Simulation summary

We ran DFT (LDA) on a (001)-oriented surface of Rb<sub>2</sub>CaBr<sub>4</sub> (rubidium calcium bromide) (space group C2/m, #12) (8.1 Å thin film) and found that its electron affinity is 2.03 eV. When TiTe<sub>4</sub> (titanium telluride) (space group P4/mcc, #124) is calculated with MACE-MPA-0 (machine-learned potential), the bulk modulus is 33 GPa. When Zr<sub>2</sub>AlSi<sub>2</sub> (zirconium aluminum silicide) (space group C2/c, #15) is calculated with hybrid DFT (HSE06), the density of states within about 0.2 eV of the Fermi level is 0.379 states/eV per atom. When a (001)-oriented surface of Sn<sub>2</sub>Se<sub>3</sub> (tin selenide) (space group Pnma, #62) (21.4 Å thin film) is calculated with r2SCAN+rVV10, the ionization energy is 5.33 eV.